Crystal, Symmetry, System, Functional, Remark, Result
monoclinic TaHfGe₂Si₂, C2, -, rSCAN, -, density of states within about 0.2 eV of the Fermi level 0.271 states/eV per atom
orthorhombic Al₂B₂N₃P, Pmm2, -, rev-vdW-DF2, -, energy of formation -0.24 eV per atom
monoclinic Bi₄AuSn₄Cu, C2, +2.4% biaxial strain parallel to (001), SevenNet-0 (machine-learned potential), -, "energy relative to the unstrained cell 4.716 meV/atom; mean in-plane stress, positive in tension 1.098 GPa"
LiMgZnMn3O8, R3m, -1.5% biaxial strain in the (0001) plane, DFT-PBEsol, -, net moment 0.57 μB per atom
Th3Si2, P4/mbm, -, r2SCAN+SOC, -, density of states within about 0.2 eV of the Fermi level 0.772 states/eV per atom
ordered ZrS₁.₂₅Se₀.₇₅, -, "two-dimensional structure, +1.6% in-plane biaxial strain", HSE06@PBE, -, ionization potential 6.52 eV
tetragonal Ag₂FBr, P4/nmm, -, revPBE, doubtful: it relaxed to a cell whose proportions differ from the given one's by over 8%, volume 25.3 Å³ per atom
rhombohedral PbMgSSe, R3m, -, PET-OMAD-S (machine-learned potential), -, elastic constant C44 39.47 GPa; Poisson's ratio (Hill average) 0.276; longitudinal speed of sound in a polycrystal 4.008 km/s; transverse speed of sound in a polycrystal 2.231 km/s; elastic Debye temperature 260.7 K
PdS2, -, sheet, HSE06@PBE, -, electron affinity 4.20 eV
trigonal ZnAg₂SiH₈, P3m1, -, DFT (LDA), -, density of states within about 0.4 eV of the Fermi level 0.132 states/eV per atom
tetragonal ordered Zr₀.₅Ti₀.₅O₂, P-4m2, -, DFT-PBE, -, volume 10.8 Å³ per atom
Ba2S3, I41md, +3% uniaxial strain along [001], GLLB-SC, doubtful, mean electron mass 0.68 electron masses
orthorhombic PdCoFe₂, Pmmm, -, DFT (LDA), -, net moment 1.79 μB per atom
Li2TaNbO6, R-3, -1.5% uniaxial strain along [11-20], MACE-MPA-0 (machine-learned potential), -, volume 10.9 Å³ per atom
monoclinic AlGaNP, Cm, -0.8% biaxial strain parallel to (001), DFT-r2SCAN, -, volume 14.9 Å³ per atom
Sr2ZrSnO6, P4mm, -, MACE-MPA-0+D3(BJ) (machine-learned potential), -, energy relative to the Pmm2 structure 0.05 meV/atom
Sn5HfCr4O15, Cm, -, PBE+U, -, largest spin moment on one atom 2.910 μB
orthorhombic Sn₃HfO₈, Pmmm, -, HSE06@PBE, -, computed smallest direct gap 3.045 eV
trigonal ordered Al₀.₂₅Ga₀.₇₅N, P3m1, -, PET-OMat-S (machine-learned potential), -, lowest optical phonon at the zone centre (negative if imaginary) 109.6 cm⁻¹
tetragonal MnAuAs, P4/nmm, keeping the CuMnAs lattice, DFT-PBE, -, mean distance to the nearest neighbour 2.374 Å; mean distance from the Au site to its 12 nearest neighbours 2.725 Å
trigonal B₂NP, P3m1, at p = 4 GPa, DFT (LDA), -, density of states within about 0.4 eV of the Fermi level 0.225 states/eV per atom
monoclinic PtZrSe₄, P2₁/m, -, rev-vdW-DF2, -, energy of formation -0.84 eV per atom
hexagonal NiPtSi, P6₃/mmc, -, SevenNet-l3i5 (machine-learned potential), -, shear modulus (Hill average) 51.41 GPa; Young's modulus (Hill average) 143.8 GPa; elastic constant C11 367.5 GPa; elastic constant C12 239.9 GPa; elastic constant C13 197.2 GPa; elastic constant C33 229.0 GPa
tetragonal CuNaO, P4/mmm, -, DFT-PBEsol, -, elastic Debye temperature 418.1 K
orthorhombic CuMgCaO₃, Imm2, -, MACE-MPA-0 (machine-learned potential), -, lowest optical phonon at the zone centre (negative if imaginary) -190.9 cm⁻¹
CrTi6C4Nb, P-6m2, -, DFT-PBEsol, -, spin polarisation near the Fermi level 3.04 %
tetragonal MoNbO₅, I4mm, -, DFT-r2SCAN, doubtful: it includes the strain energy of another functional's geometry, energy of formation -2.34 eV per atom
Pb3Cl5Br, Cmc21, at 4.5 GPa, DFT-r2SCAN, -, density 6.356 g/cm³; mean distance to the nearest neighbour 2.878 Å; mean distance from the Cl site to its first shell of neighbours 3.200 Å
monoclinic ordered Hf₀.₂₅Zr₀.₇₅O₂, Pm, -, DFT-PBEsol, -, density 3.850 g/cm³; mean distance to the nearest neighbour 1.987 Å; lattice constant a 6.476 Å; lattice constant b 3.996 Å; lattice constant c 9.669 Å; β of the conventional cell 90.01 °
orthorhombic Si₂P₂O, Cmc2₁, -1% biaxial strain parallel to (001), DFT-PBE, -, mean electron mass 0.46 electron masses
WReSe4, Cm, -, DFT-PBEsol, -, density of states within about 0.2 eV of the Fermi level 0.382 states/eV per atom
ordered NbS₁.₅Se₀.₅, -, "two-dimensional structure, +1.2% in-plane biaxial strain", DFT (LDA), -, computed band gap 0.00 eV